When FeCH₃PO₃·H₂O [P2₁, No. 4] is calculated with r2SCAN+rVV10 shifted to the HSE06 gap, the long-wavelength refractive index is 1.56, the ion-clamped dielectric constant is 2.45, the 589 nm refractive index is 1.58, the Δn(λ → ∞) is 0.033, the birefringence at a wavelength of 589 nm is 0.035 and the Abbe coefficient is 72.

We ran HSE06 on Ba₂Sn₃Ge₂ [C2/m, No. 12] and found that its computed band gap is 0.0 eV.